Calculated properties

We ran RPBE//rev-vdW-DF2 on the surface reaction SiH2(CH3)2_ads → SiH(CH3)2_ads + H_ads on single-crystal Cu(111) (remark: the reactant is unbound in this method, so this means little) and found that its forward barrier Ea,fwd, referenced to the adsorbed reactant is 0.12 eV.

When a freestanding (001)-oriented monoclinic HfO2 (P21/c) thin film with a thickness of 2 cation layers (bare surfaces) is calculated with r²SCAN+rVV10 (remark: this method missed its lab check; it may have no barrier to the lower form; only metastable), the bulk-referenced out-of-plane strain between cation planes 1 and 2 (labeled from the higher-vacuum-level side) is 0.5 %.

We ran r²SCAN+rVV10 on Mo(NMe2)4 adsorbed on hydroxylated α-Al2O3(0001), with 15.3 bridging OH per nm² (molecular adsorption, coverage 0.73 nm⁻²) (remark: not checked against measurements) and found that its E_ads (negative for stable adsorption) is -0.82 eV.

When a C atom (in a molecule with no bond to the surface; bonded to 3 H and C) of intact adsorbed EtOH on SiO2(101) (α-cristobalite, OSiMe3: 2.4 nm⁻², OH: 2.4 nm⁻²) (surface concentration Γ = 0.61 nm⁻²) is calculated with r²SCAN on r²SCAN+rVV10 geometries (remark: one of several forms of this termination), the Bader effective charge of carbon in the ground state is 0.05 e, the Bader charge on core-ionised C, counting the hole's positive charge is -1.09 e and the screening electrons gained by the adsorbate with the core hole (Bader count, which overstates charge transfer) is 0.07.